O3* → O2* + O* on Rh(211) precovered with 7.5 O/nm², 1.07 nm² surface supercell; rev-vdW-DF2 (remark: this method missed its lab check on clean surfaces' barriers; an adsorbed state may be short-lived; the layer rearranges into a higher form than its reference, and a lower one may exist; no saddle, as the path falls straight to the products; the top lies below the separated reactants or products); height of the proposed path's energy maximum above the individually adsorbed products 1.85 eV
O3* → O2* + O* step on iridium(111) carrying 2.5 preadsorbed N,N'-dimethylacetamidinate (Me-amd) ligands per nm², 1.61 nm² cell, Me-amd: N,N'-dimethylacetamidinate; rev-vdW-DF2 (remark: this method missed its lab check on clean surfaces' barriers; an adsorbed state may be short-lived; no saddle was found on the path); height of the proposed path's energy maximum above the individually adsorbed products 2.16 eV
Si2H6* → 2 SiH3* over Si-terminated CoSi2(111) bearing 6.3 CH2CHCH2 per nm², 1.12 nm² surface supercell; optB88-vdW//rev-vdW-DF2 (remark: the same calculation in rev-vdW-DF2 missed its lab check on clean surfaces' barriers; the surface itself rearranges; the layer rearranges into a higher form than its reference, and a lower one may exist; the search may have missed a lower arrangement of the layer; no saddle, and the path may rise further); height of the proposed path's energy maximum above the individually adsorbed products 2.09 eV
the reaction O3* → O2* + O* on Ru(0001) precovered with 2.9 C2H5 per nm², 1.02 nm² cell; optB88-vdW//rev-vdW-DF2 (remark: the same calculation in rev-vdW-DF2 missed its lab check on clean surfaces' barriers; an adsorbed state may be short-lived; it may split as it lands; the layer rearranges into a higher form than its reference, and a lower one may exist; the search may have missed a lower arrangement of the layer; no saddle, as the path falls straight to the products; a reactant or product has no intact minimum); height of the proposed path's energy maximum above the individually adsorbed products 3.32 eV